| compound | case | functional | remark | result |
|---|---|---|---|---|
| gaseous ZrH2 | name: zirconium dihydride | G0W0@ωB97X-D3(BJ)//ωB97X-D3(BJ) | not checked against measurements | ionization energy of occupied level 7, counted from the highest, degenerate levels grouped 37.3 eV |
| gaseous SiF(OMe)3 | name: fluorotrimethoxysilane | G0W0@ωB97X-D3(BJ)//ωB97X-D3(BJ) | - | ionization energy of occupied level 7, counted from the highest, degenerate levels grouped 16.0 eV; ionization energy of occupied level 8, counted from the highest, degenerate levels grouped 16.1 eV; ionization energy of occupied level 9, counted from the highest, degenerate levels grouped 17.1 eV; ionization energy of occupied level 10, counted from the highest, degenerate levels grouped 17.2 eV; ionization energy of occupied level 11, counted from the highest, degenerate levels grouped 18.7 eV |